Computed values

Task: estimate the HSE result for an O vacancy near the interface of the (001) face of monoclinic HfO$_{2}$ on amorphous SiO$_{2}$ (at a depth of 4.6 Å in amorphous SiO$_{2}$ from interface 2, 2-fold coordinated by Si) (remark: one site in one model; this method missed its lab check).
Answer: isotropic Si-29 hyperfine coupling constant of the atom with the largest spin density, charge state +1 -236.9 MHz

Task: estimate the HSE result for near-interface N vacancy in Si$_{3}$N$_{4}$/Si(001) (at a depth of 3.2 Å in amorphous Si$_{3}$N$_{4}$ from interface 1, 3-fold coordinated by Si) (remark: one site in one model; this method missed its lab check).
Answer: isotropic Si-29 hyperfine coupling constant of the atom with the largest spin density, charge state 0 -1072.4 MHz

Task: estimate the HSE result for a Si dangling bond backed by two C and one N near the nitrided SiO$_{2}$/4H-SiC(11$\bar{2}$0) interface (0.7 Å on the 4H-SiC side of interface 2) (remark: one site in one model; this method missed its lab check).
Answer: isotropic Si-29 hyperfine coupling constant of the atom with the largest spin density, charge state 0 -722.8 MHz

Q: What does HSE give for a Ga dangling bond (backed by three N) with Si in place of the Ga near the interface of SiO2 on the polar faces of GaN (distance from interface 1 0.7 Å, within GaN, (0001) Ga-face in contact with SiO$_{2}$) (remark: one site in one model; this method missed its lab check)?
A: The isotropic Si-29 hyperfine coupling constant of the atom with the largest spin density, charge state +1 is -860.0 MHz.

Q: What does HSE give for a threefold-coordinated Si atom with one dangling bond and three Si neighbours, near the interface between HfO$_{2}$ and Si(001) (0.6 Å into the silicon from its upper (001) interface with HfO$_{2}$ (interface 1)) (remark: one site in one model; this method missed its lab check)?
A: The isotropic Si-29 hyperfine coupling constant of the atom with the largest spin density, charge state 0 is -261.6 MHz.

Task: estimate the HSE result for near-interface O vacancy in SiO$_{2}$/Si(111) (at a depth of 3.8 Å in amorphous SiO$_{2}$ from interface 2, 2-fold coordinated by Si) (remark: one site in one model; this method missed its lab check).
Answer: isotropic Si-29 hyperfine coupling constant of the atom with the largest spin density, charge state +1 -1207.1 MHz

Q: What does HSE give for near-interface N vacancy in Si$_{2}$N$_{2}$O/Si(001) (at a depth of 2.6 Å in amorphous Si$_{2}$N$_{2}$O from interface 2, 3-fold coordinated by Si) (remark: one site in one model; the defect moves or rebonds away from this site; this method missed its lab check)?
A: The isotropic Si-29 hyperfine coupling constant of the atom with the largest spin density, charge state 0 is -852.6 MHz.

Task: estimate the HSE result for near-interface H interstitial in Al$_{2}$O$_{3}$/Si(001) (0.2 Å into the Si from interface 2, the lower (001) face of Si against Al2O3, bonded to 1 O at charge +1, bonded to 1 Si at charge -1) (remark: one site in one model; this method missed its lab check).
Answer: isotropic Si-29 hyperfine coupling constant of the atom with the largest spin density, charge state 0 -188.2 MHz

Q: What does HSE give for a-ZrO$_{2}$/a-SiO$_{2}$ interface with a nearby oxygen vacancy (at a depth of 0.3 Å in amorphous ZrO$_{2}$ from interface 1, with 1 Si and 1 Zr nearest neighbors) (remark: one site in one model; this method missed its lab check)?
A: The isotropic Si-29 hyperfine coupling constant of the atom with the largest spin density, charge state +1 is -706.3 MHz.

Task: estimate the HSE result for a near-interface Si DB (back bonds to 2 Si + 1 Ge) in nitrided SiO$_{2}$/strained Si$_{0.75}$Ge$_{0.25}$(110) (lattice-matched to Si) (1.0 Å from interface 2 on the Si$_{0.75}$Ge$_{0.25}$ side) (remark: one site in one model; this method missed its lab check).
Answer: isotropic Si-29 hyperfine coupling constant of the atom with the largest spin density, charge state 0 -271.3 MHz

Q: What does HSE give for V_O near the interfaces of a HfO$_{2}$/SiO$_{2}$ bilayer on Si(110) (SiO$_{2}$ side of interface 1 between the upper Si(110) surface and amorphous SiO$_{2}$, depth 2.5 Å, site coordinated to 2 Si) (remark: one site in one model; this method missed its lab check)?
A: The isotropic Si-29 hyperfine coupling constant of the atom with the largest spin density, charge state +1 is -1056.9 MHz.

Task: estimate the HSE result for V_Si near the interface of a pseudomorphic Si$_{0.75}$Ge$_{0.25}$ epilayer on Si(001) (0.7 Å from interface 1 on the Si$_{0.75}$Ge$_{0.25}$ side, at a site with 1 Ge and 3 Si nearest neighbours) (remark: one site in one model; this method missed its lab check).
Answer: isotropic Si-29 hyperfine coupling constant of the atom with the largest spin density, charge state -1 -390.4 MHz